Simulation summary

HSE06 ΔSCF on r²SCAN+rVV10 geometries run on bare (111) surface of cubic bixbyite Y2O3, surface Y atom (bonded to 5 O, and to Cl of the adsorbate; 1.3 Å below the adsorbate-free surface's top heavy atom; one of 2 alike) beside intact adsorbed MoO2Cl2, 0.52 nm⁻² coverage (remark: its lab check passed, but had no case like this; partly dissociated, with a bond stretched by over 18%; its calibration, in a metal, may not carry over; at best metastable, as a reacted form is lower; less sure for a transition metal in a compound) finished: Y 3d5/2 core-level binding energy (CLBE, from the surface's pre-adsorption vacuum level, aligned to one measured peak) = 161.16 eV